DFT results

crystal, system, functional, remark, result
"free-standing HfO2 slab (parent phase: tetragonal P42/nmc, orientation: (101), cation layers: 6)", "indexed on a 3.6 × 3.6 × 5.2 Å cell, 1×2 cell, bare, doped with 2 La for Hf and 1 O vacancy per 89 Å² cell, dopants in the middle layers", PBEsol on r2SCAN+rVV10 geometries, not checked against measurements; the doped film is only metastable, "La dissolution energy from hexagonal-phase La2O3, with monoclinic HfO2 as by-product 0.03 eV per La; absolute change in vacuum-level offset upon doping 0.10 eV"
"free-standing Hf0.5Zr0.5O2 slab (parent phase: tetragonal P42/nmc, orientation: (101), cation layers: 6)", "indexed on a 3.6 × 3.6 × 5.2 Å cell, Hf and Zr in alternate planes, bare, doped with 2 La for Hf and 1 O vacancy per 45 Å² cell, dopants in the second cation layer", r2SCAN on r2SCAN+rVV10 geometries, not checked against measurements; the doped film is only metastable, "La dissolution energy from hexagonal-phase La2O3, with monoclinic HfO2 as by-product -0.417 eV per La; change in vacuum-level discontinuity on dopant incorporation (surface near the dopants minus remote surface) -1.30 eV"